Simulation summary

Ba4SbTe2Cl (I4/mmm) by SG4 -> single-crystal elastic constant C13 7.65 GPa, single-crystal elastic constant C33 59.80 GPa, single-crystal elastic constant C44 9.93 GPa, Poisson's ratio νH in the Hill approximation 0.259, isotropic aggregate VP 3.180 km s⁻¹, polycrystalline transverse sound velocity 1.812 km s⁻¹
PtCo2FeN (P4/mmm) by PBEsol -> single-crystal elastic constant C13 156.7 GPa, single-crystal elastic constant C33 432.9 GPa, single-crystal elastic constant C44 102.9 GPa, maximum local spin moment 2.577 μB, magnetocrystalline anisotropy energy (MAE, easy axis positive) -0.055 meV atom⁻¹, volumetric magnetocrystalline anisotropy Kmc (positive for easy axis, negative for easy plane) -0.825 MJ/m³
MgCaOS (P63mc) by PBEsol -> single-crystal elastic constant C13 50.39 GPa, single-crystal elastic constant C33 111.4 GPa, single-crystal elastic constant C44 38.76 GPa, Poisson's ratio νH in the Hill approximation 0.286, isotropic aggregate VP 6.791 km s⁻¹, polycrystalline transverse sound velocity 3.715 km s⁻¹
Cd3ZnSeTe3 (P3m1) by PBEsol -> single-crystal elastic constant C13 30.46 GPa, single-crystal elastic constant C33 81.25 GPa, single-crystal elastic constant C44 12.97 GPa, Poisson's ratio νH in the Hill approximation 0.345, isotropic aggregate VP 3.385 km s⁻¹, polycrystalline transverse sound velocity 1.645 km s⁻¹
AlCr2ZrC2 (P63/mmc) by PBEsol -> single-crystal elastic constant C13 103.1 GPa, single-crystal elastic constant C33 313.6 GPa, single-crystal elastic constant C44 115.4 GPa, maximum local spin moment 1.009 μB, Poisson's ratio νH in the Hill approximation 0.223, isotropic aggregate VP 7.317 km s⁻¹
SrSi4O9 (P-6c2) by PBEsol -> single-crystal elastic constant C13 96.34 GPa, single-crystal elastic constant C33 311.8 GPa, single-crystal elastic constant C44 66.02 GPa, Poisson's ratio νH in the Hill approximation 0.277, isotropic aggregate VP 8.309 km s⁻¹, polycrystalline transverse sound velocity 4.617 km s⁻¹
Ga2HgHf (P4/mmm) by PBEsol -> single-crystal elastic constant C13 76.66 GPa, single-crystal elastic constant C33 177.0 GPa, single-crystal elastic constant C44 42.44 GPa, Poisson's ratio νH in the Hill approximation 0.327, isotropic aggregate VP 3.761 km s⁻¹, polycrystalline transverse sound velocity 1.907 km s⁻¹
Zn4CdMgS6 (P3m1) by PBEsol -> single-crystal elastic constant C13 46.13 GPa, single-crystal elastic constant C33 131.3 GPa, single-crystal elastic constant C44 21.02 GPa, Poisson's ratio νH in the Hill approximation 0.335, isotropic aggregate VP 5.152 km s⁻¹, polycrystalline transverse sound velocity 2.564 km s⁻¹
KYS2 (R-3m), on the lattice of KLaS2 by r2SCAN -> single-crystal elastic constant C13 9.55 GPa, single-crystal elastic constant C33 48.09 GPa, single-crystal elastic constant C44 18.69 GPa, Poisson's ratio νH in the Hill approximation 0.170, isotropic aggregate VP 4.580 km s⁻¹, polycrystalline transverse sound velocity 2.889 km s⁻¹
MgGaFe6 (P4/mmm) by PBEsol -> single-crystal elastic constant C13 141.9 GPa, single-crystal elastic constant C33 170.8 GPa, single-crystal elastic constant C44 125.8 GPa, maximum local spin moment 2.505 μB, Poisson's ratio νH in the Hill approximation 0.337
NiTiGe (P-6m2) by HSE06 -> single-crystal elastic constant C13 108.1 GPa, single-crystal elastic constant C33 226.0 GPa, single-crystal elastic constant C44 78.00 GPa, Poisson's ratio νH in the Hill approximation 0.290, isotropic aggregate VP 6.230 km s⁻¹, polycrystalline transverse sound velocity 3.388 km s⁻¹
MnWB (P4/mbm) by PBEsol -> single-crystal elastic constant C13 196.8 GPa, single-crystal elastic constant C33 519.1 GPa, single-crystal elastic constant C44 186.6 GPa, Poisson's ratio νH in the Hill approximation 0.265, isotropic aggregate VP 6.343 km s⁻¹, polycrystalline transverse sound velocity 3.586 km s⁻¹